trigonal CoLaPoO₆(112̄0) surface in P312, 5.2 Å thin film by HISS → ionisation energy 7.31 eV
Cu2ZnSnS4 in I-4, Co substituting for Zn, 1 in 4 by HSE06 hybrid DFT → calculated largest energy gap near the Fermi level 1.345 eV, calculated energy of the lowest unoccupied state relative to the highest occupied state 1.345 eV, net μ_spin per cell 3 μ_B, maximum site-projected spin moment 2.500 μ_B
monoclinic In₆TeSeF₁₄ in Cm by HSE06+D3(BJ) → calculated band gap 3.27 eV
In3GaAl4N8 in Cm by r2SCAN meta-GGA → lattice parameter along the a axis 22.11 Å, lattice parameter b 3.263 Å, lattice parameter c 5.681 Å
MgYCu in Pbcm by optB88-vdW → electronic DOS in a window of about ±0.4 eV centered on the Fermi energy 0.702 states/eV per atom
SrSc2O4 in Fd-3m, Hg substituting for Sc, 1 in 8 by r2SCAN meta-GGA → ΔE_sub 9.78 eV
rhombohedral GaRuSr₂ in R3m by r2SCAN meta-GGA → lattice parameter along the a axis 4.276 Å, lattice parameter c 25.02 Å
Bi₂Se₂Te, I substituting for Se (ISe) (6-fold site) in a sheet, 1/14 substitution by DFT (PBEsol) → calculated largest energy gap near the Fermi level 0.817 eV, calculated energy of the lowest unoccupied state relative to the highest occupied state 0.000 eV
orthorhombic In₇Pt₂Ca in Fmmm by r2SCAN meta-GGA → lattice parameter along the a axis 6.543 Å, lattice parameter b 6.545 Å, lattice parameter c 21.64 Å
tetragonal Cs₂GeF₂Cl₄(1 0 0) surface in I4/mmm, 14.0 Å thin film by HSE06 hybrid DFT → average nearest-neighbor distance ⟨dNN⟩ 2.369 Å, film thickness (nucleus to nucleus) 13.62 Å, minimum distance between any two atoms 1.794 Å
Mn2Fe2Co3 in I4/mmm, (101) surface, 8.2 Å film by r2SCAN meta-GGA → magnetic moment per atom 2.40 Bohr magnetons per atom
trigonal Sn₂SrTe₃(112̄0) surface in P3̄m1, 9.0 Å thin film by HSE06 hybrid DFT → average nearest-neighbor distance ⟨dNN⟩ 3.005 Å, film thickness (nucleus to nucleus) 7.004 Å, minimum distance between any two atoms 2.944 Å